| crystal | symmetry | case | method | result |
|---|---|---|---|---|
| MoNbTa2P4 | P3m1 | (0001) biaxial strain, ε = +4.5% | AM05 | mean density of states in a window of roughly ±0.2 eV centred on EF 0.275 states/eV per atom; energy relative to the unstrained structure 52.95 meV atom⁻¹; direction-averaged in-plane stress σip (positive for tension) 11.96 GPa |
| ordered Hf0.25Ti0.75Si | Pmmm | - | LAK | calculated VBM–CBM gap 0.00 eV |